{"formula": "InAl2Sb3", "sg": "Cc", "xc": "r2SCAN+rVV10", "number of electrons in occupied 5s states per In atom": 1.1, "VBM-referenced center of mass of the occupied In 5s partial DOS [eV]": -5.80, "number of electrons in occupied 5p states per In atom": 1.9, "number of electrons in occupied 3p states per Al atom": 1.9, "number of electrons in occupied 5s states per Sb atom": 1.4, "VBM-referenced center of mass of the occupied Sb 5s partial DOS [eV]": -9.41}
{"formula": "MgRu2Al10", "sg": "Cmcm", "xc": "r²SCAN", "imaginary part of the interband dielectric function at 0.5 eV": 64, "imaginary part of the interband dielectric function at 0.75 eV": 42, "imaginary part of the interband dielectric function at 1 eV": 34, "imaginary part of the interband dielectric function at 1.25 eV": 32, "imaginary part of the interband dielectric function at 1.5 eV": 29, "imaginary part of the interband dielectric function at 2 eV": 28}